First-principles data

Q: What does GGA-PBEsol give for Fe substituting for Cu in CuSe2 (Pa-3) (1 in 8) (remark: doubtful)?
A: The unit cell dimension a is 6.005 Å, the average of the 6 shortest interatomic distances from the doping site is 2.370 Å and the volume change per atom is -2.115 %.

Task: estimate the PBE+D3 result for a neutral V_Bi center (site 2 of 2) in a sheet of Bi2InSbTe6 (20-atom cell) (remark: doubtful).
Answer: work function φ 5.27 eV